- Y$_2$Ag$_2$Se$_3$S (space group Cm), under 6 GPa: r²SCAN volume 22.6 Å³/atom
- Ga3BP4 (space group R3m), +1% uniaxial strain along [0001]: GW (G₀W₀@HSE06) calculated bandgap 1.87 eV
- La$_2$Te$_3$ (space group R$\bar{3}$c): r²SCAN electron effective mass 0.98 m_0
- ordered Mg$_{0.5}$Zn$_{1.5}$Pd (space group P6/mmm): WC calculated bandgap 0.00 eV
- Sc$_3$FeRh$_2$ (space group P4/mmm): WC calculated bandgap 0.00 eV
- SrAuPdSi$_2$ (space group I$\bar{4}$m2): PET-OMAD-S (machine-learned potential) minimum optical phonon frequency ω$_{min}$ at the Γ point (imaginary modes negative) 78.93 cm⁻¹
- Ta$_2$Co$_3$Cu (space group R$\bar{3}$m), [0001]–[1$\bar{1}$00] shear strain: +6.75%: optB86b-vdW D(E) averaged from about 0.2 eV below to about 0.2 eV above E$_F$ 1.086 states/eV per atom
- Ni5AuSn2 (space group Amm2): rSCAN (remark: doubtful: it includes the strain energy of another functional's geometry) ΔH$_f$ -0.06 eV atom⁻¹
- Co$_4$Ni$_4$As$_3$P (space group I4mm): vdW-DF2 energy of mixing ΔE$_{mix}$ (reference states: CoNiP and CoNiAs, both in space group P4/nmm) 6.085 meV per atom
- Sc$_4$IrPd$_3$ (space group P4/mmm): GGA-PBEsol volume 17.1 Å³/atom
- CuLi (space group Pm-3m): r²SCAN D(E) averaged from about 0.2 eV below to about 0.2 eV above E$_F$ 0.288 states/eV per atom
- HfIn2Pt2 (space group C2/m): HSEsol D(E) averaged from about 0.4 eV below to about 0.4 eV above E$_F$ 0.187 states/eV per atom, energy of mixing ΔE$_{mix}$ (reference states: Hf$_3$Pt$_2$ and In$_3$Pt$_2$, both in space group P$\bar{3}$m1) -132.1 meV per atom